{"formula": "Nb", "sg": "Im-3m", "case": "Ti on Nb's site", "xc": "GGA-PBEsol", "remark": "this method makes the host too soft in shear; a doubtful electronic state; this method missed its lab check", "dE_f/dε for biaxial strain in the (110) plane, tension positive [meV/%]": 6, "formation energy change per unit tensile strain under [100] uniaxial stress [meV/%]": 4}